Simulation summary

* Cd3HgSTe3 in Pm, at 1.5 GPa: DFT (r2SCAN) volume 32 Å³ per atom
* tetragonal Zr2CN in I41/amd, #141, on the lattice of Ti2CN: DFT (r2SCAN) computed E_gap 0.0 eV
* AgGaTe2 in I-42d, -0.75% uniaxial strain along [110]: hybrid DFT (HSE06) strain averaged over the two transverse directions 0.237 %
* RbBa2TaO5 in Immm: BLYP average ε∞ 4.051, n_avg (long-wavelength limit, mean over directions) 2.013
* orthorhombic BaCdAu2Zn in F222, #22: HISS density of electronic states g(E) within roughly 0.2 eV on either side of the Fermi level 0.365 states/eV per atom
* orthorhombic CoBiS in Pmn21, #31: PET-OMat-S (machine-learned potential) lowest zone-center optical phonon frequency (negative if imaginary) 82.65 cm-1
* hexagonal YCuSn in P63mc, #186: SCAN+rVV10 volume 21 Å³ per atom
* monoclinic TiMoS4 in Pm, #6: HSE06+D3(BJ) density of electronic states g(E) within roughly 0.4 eV on either side of the Fermi level 0.304 states/eV per atom
* ZrTi2Ag3Zn3In3 in Cmm2: MACE-MPA-0 (machine-learned potential) modulus of rigidity (Hill average) 29.11 GPa, Hill Young's modulus EH 78.15 GPa, highest Gamma-point phonon wavenumber of the calculated cell 183.9 cm-1, enthalpy of mixing ΔH_mix from the P4mm end members TiAgZnIn and ZrAgZnIn 4.199 meV per atom, Poisson's ratio νH in the Hill approximation 0.342, polycrystalline longitudinal elastic wave velocity vl 3.901 km s⁻¹
* Ba2BiTaO6 in C2/m, +1% biaxial strain in the (100) plane: DFT (PBEsol) low-frequency dielectric constant 123
* orthorhombic Na2CdCl4 in Cmmm, #65: DFT (PBEsol) low-frequency dielectric constant 6
* monoclinic mercury(II) cyanamide in P21/c, #14, -1.2% uniaxial strain along [001]: r2SCAN+rVV10 (remark: without LO-TO splitting) maximum zone-center phonon frequency (no LO-TO splitting) 2104 cm-1